Computed values

Within phonons alone in r2SCAN, at 300 K, CsSrAu4 [P6/mmm, #191] is found to have an electron λ_mfp (300 K, r2SCAN) of 12.1 nm. Within phonons alone in r2SCAN, at 300 K, Li2PtP [R-3m] is found to have an electron λ_mfp (300 K, r2SCAN) of 6.6 nm.